SnSi3O8 in P2/m, -0.75% uniaxial strain along [001]
functional: PET-OMAD-S (machine-learned potential)
E_strain: 0.368 meV atom⁻¹
longitudinal stress in uniaxial tension (+) or compression (−): -1.833 GPa

ordered InP0.5As0.5 in P-4m2
functional: GGA-PBE
B_0: 54 GPa

ReW3O12 in Amm2
functional: PET-OMAD-S (machine-learned potential)
remark: without LO-TO splitting
highest-frequency Γ mode without LO–TO splitting: 1005 1/cm

LiCl in P63/mmc
functional: GGA-PBEsol
remark: doubtful: it includes the strain energy of another functional's geometry
ΔE relative to the B1 phase: 105.4 meV atom⁻¹